We ran r2SCAN on Bi5Al2O12 (C2/m) and found that its E_f is -1.7 eV/atom.